Calculations on thermal atomic layer deposition of MoSi2 from MoF5 followed by SiH4 and then H2 on the Mo/Si-terminated (110) surface of tetragonal MoSi2 (doses: 10 Pa for 2 s then 100 Pa for 10 s then 100 Pa for 10 s, with 5 s purges) with a mean-field microkinetic model on rev-vdW-DF2 (worse than guessing on published processes) (remark: this model missed its lab check; growth from the precursor alone may be false; some by-products' volatility is assumed; by-products leave only because the model's crowding weakens their binding; a dose's limit may be the assumed depth at some temperatures; near this end, the cycles swing, perhaps falsely, and their mean is taken) yield a lowest temperature of the ALD window (scanned from 50 to 400 °C) of 75 °C.

With a mean-field microkinetic model on optB88-vdW//rev-vdW-DF2 (worse than guessing on published processes), we obtain for the Ru(EtCp)(DMPD)–purge–HCOOH–purge sequence for thermal ALD of Ru on a Ru(10-15) substrate (doses: 10 Pa for 2 s then 100 Pa for 10 s, with 5 s purges, dmpd: 2,4-dimethylpentadienyl) (remark: this model missed its lab check; every site acts as a step edge in the model; the precursor already loosens a ligand as it lands; the model has no sink for the precursor's carbon, so any that stays limits growth) a lowest temperature of the ALD window (scanned from 50 to 400 °C) of 375 °C.